Calculated properties

Calculations on a (0001)-oriented CdAgY surface (P-62m) with GGA-PBEsol yield a surface energy γ of 1.18 J/m².
Calculations on the (02-21) surface of CdSn3P8 (R-3) with GGA-PBEsol yield a surface energy γ of 0.48 J/m².
With r²SCAN, we obtain for a (110)-oriented zinc blende BP surface (F-43m) a surface energy γ of 2.10 J/m².
Calculations on a (110)-oriented tetragonal SnP surface with r²SCAN yield a surface energy γ of 0.50 J/m².